Calculated properties

According to r2SCAN, NbW4 in C2/m has a width of the photon-energy interval showing hyperbolic behaviour of 0.00 eV, a CIELAB chroma C*$_{ab}$ of 3, a CIE L* of 79, a CIE a* of 2, a CIELAB b* of 2 and a minimum plasma energy over polarizations of 6.99 eV.

According to r2SCAN+rVV10, NiInSb in F-43m has a width of the photon-energy interval showing hyperbolic behaviour of 0.00 eV, a CIELAB chroma C*$_{ab}$ of 8, a CIE L* of 84, a CIE a* of -2, a CIELAB b* of 8 and a minimum plasma energy over polarizations of 5.10 eV.

At the r2SCAN level, Ta$_2$Nb$_2$AuC$_3$ in P6$_3$/mmc shows a width of the photon-energy interval showing hyperbolic behaviour of 0.00 eV, a CIELAB chroma C*$_{ab}$ of 4, a CIE L* of 80, a CIE a* of 1, a CIELAB b* of 4 and a minimum plasma energy over polarizations of 2.43 eV.

According to r2SCAN+rVV10, BiAs2Te3 in P-3m1 has a width of the photon-energy interval showing hyperbolic behaviour of 0.00 eV, a CIELAB chroma C*$_{ab}$ of 1, a CIE L* of 91, a CIE a* of -1, a CIELAB b* of 0.0 and an α$_{sol}$ (flat surface) of 28 %.

At the r2SCAN level, MoSi2-type TaNi$_2$ shows a width of the photon-energy interval showing hyperbolic behaviour of 0.00 eV, a CIELAB chroma C*$_{ab}$ of 6, a CIE L* of 77, a CIE a* of 1, a CIELAB b* of -6 and a minimum plasma energy over polarizations of 3.83 eV.

According to r2SCAN+rVV10, Ca$_3$Ni$_2$Sn$_7$ in Cmmm has a width of the photon-energy interval showing hyperbolic behaviour of 0.00 eV, a CIELAB chroma C*$_{ab}$ of 7, a CIE L* of 76, a CIE a* of 5, a CIELAB b* of -6 and a minimum plasma energy over polarizations of 2.86 eV.

According to r2SCAN, Nb$_4$GeC$_2$ in Cmcm has a width of the photon-energy interval showing hyperbolic behaviour of 0.00 eV, a CIELAB chroma C*$_{ab}$ of 5, a CIE L* of 79, a CIE a* of 0.00, a CIELAB b* of 5 and a minimum plasma energy over polarizations of 2.86 eV.

At the r2SCAN level, orthorhombic MnCoGe shows a width of the photon-energy interval showing hyperbolic behaviour of 0.00 eV, a CIELAB chroma C*$_{ab}$ of 6, a CIE L* of 79, a CIE a* of -2, a CIELAB b* of 6 and a minimum plasma energy over polarizations of 2.75 eV.

At the r2SCAN level, Rh$_7$Ir$_2$ in P-31m shows a width of the photon-energy interval showing hyperbolic behaviour of 0.00 eV, a CIELAB chroma C*$_{ab}$ of 3, a CIE L* of 92, a CIE a* of -1, a CIELAB b* of 3 and a minimum plasma energy over polarizations of 8.11 eV.

At the r2SCAN level, Mg$_2$Rh$_4$GaGe in P4/mmm shows a width of the photon-energy interval showing hyperbolic behaviour of 0.00 eV, a CIELAB chroma C*$_{ab}$ of 3, a CIE L* of 76, a CIE a* of -1, a CIELAB b* of 2 and a minimum plasma energy over polarizations of 4.50 eV.

At the r2SCAN+rVV10 level, Sc$_3$SbTe$_2$ in R-3m shows a width of the photon-energy interval showing hyperbolic behaviour of 0.00 eV, a CIELAB chroma C*$_{ab}$ of 7, a CIE L* of 62, a CIE a* of 6, a CIELAB b* of -3 and a minimum plasma energy over polarizations of 3.16 eV.

According to r2SCAN, hP12-tungsten diboride in P6$_3$/mmc has a width of the photon-energy interval showing hyperbolic behaviour of 0.00 eV, a CIELAB chroma C*$_{ab}$ of 7, a CIE L* of 75, a CIE a* of 3, a CIELAB b* of 5.8 and a minimum plasma energy over polarizations of 5.16 eV.

According to r2SCAN, Mg$_3$Pd$_4$Bi in Im-3m has a width of the photon-energy interval showing hyperbolic behaviour of 0.00 eV, a CIELAB chroma C*$_{ab}$ of 18, a CIE L* of 82, a CIE a* of 8, a CIELAB b* of 16 and a minimum plasma energy over polarizations of 6.03 eV.

At the r2SCAN level, LaNi$_2$Si in R-3m shows a width of the photon-energy interval showing hyperbolic behaviour of 0.00 eV, a CIELAB chroma C*$_{ab}$ of 7, a CIE L* of 79, a CIE a* of 3, a CIELAB b* of 7 and a minimum plasma energy over polarizations of 3.20 eV.

According to r2SCAN, TmTaB$_4$ in P6/mmm has a width of the photon-energy interval showing hyperbolic behaviour of 0.00 eV, a CIELAB chroma C*$_{ab}$ of 3, a CIE L* of 77, a CIE a* of 1, a CIELAB b* of 3 and a minimum plasma energy over polarizations of 3.75 eV.

According to r2SCAN, Sc5TaC4 in C2/m has a width of the photon-energy interval showing hyperbolic behaviour of 0.00 eV, a CIELAB chroma C*$_{ab}$ of 12, a CIE L* of 71, a CIE a* of 3, a CIELAB b* of 12 and a minimum plasma energy over polarizations of 1.35 eV.

According to r2SCAN, Ta5GeB2 in I4/mcm has a width of the photon-energy interval showing hyperbolic behaviour of 0.00 eV, a CIELAB chroma C*$_{ab}$ of 3, a CIE L* of 75.8, a CIE a* of 1, a CIELAB b* of 3 and a minimum plasma energy over polarizations of 3.50 eV.

According to r2SCAN, Ti$_2$S in Pnnm has a width of the photon-energy interval showing hyperbolic behaviour of 0.00 eV, a CIELAB chroma C*$_{ab}$ of 2, a CIE L* of 78, a CIE a* of 1, a CIELAB b* of 2 and a minimum plasma energy over polarizations of 1.88 eV.

At the r2SCAN level, LiMgIn in P63/mmc shows a width of the photon-energy interval showing hyperbolic behaviour of 0.00 eV, a CIELAB chroma C*$_{ab}$ of 4, a CIE L* of 89, a CIE a* of -1, a CIELAB b* of 4 and a minimum plasma energy over polarizations of 6.12 eV.

According to r2SCAN+rVV10, Ba$_4$Sn$_9$Bi$_3$ in R3m has a width of the photon-energy interval showing hyperbolic behaviour of 0.00 eV, a CIELAB chroma C*$_{ab}$ of 2, a CIE L* of 83, a CIE a* of 2, a CIELAB b* of 1 and a minimum plasma energy over polarizations of 2.48 eV.

At the r2SCAN level, Tb$_4$CoAg in F-43m shows a width of the photon-energy interval showing hyperbolic behaviour of 0.00 eV, a CIELAB chroma C*$_{ab}$ of 3, a CIE L* of 79.9, a CIE a* of 3, a CIELAB b* of -2 and a minimum plasma energy over polarizations of 1.22 eV.

According to r2SCAN, Mg$_4$Pt$_2$GaGe in P4/mmm has a width of the photon-energy interval showing hyperbolic behaviour of 0.00 eV, a CIELAB chroma C*$_{ab}$ of 3, a CIE L* of 91, a CIE a* of -2, a CIELAB b* of 2 and a minimum plasma energy over polarizations of 5.52 eV.

According to r2SCAN, Zr2Fe3Si in P63/mmc has a width of the photon-energy interval showing hyperbolic behaviour of 0.00 eV, a CIELAB chroma C*$_{ab}$ of 3, a CIE L* of 80, a CIE a* of 1, a CIELAB b* of 2 and a minimum plasma energy over polarizations of 2.41 eV.

According to r2SCAN, CaAg2Ga in Pnma has a width of the photon-energy interval showing hyperbolic behaviour of 0.00 eV, a CIELAB chroma C*$_{ab}$ of 2, a CIE L* of 83, a CIE a* of -1, a CIELAB b* of -2 and a minimum plasma energy over polarizations of 2.17 eV.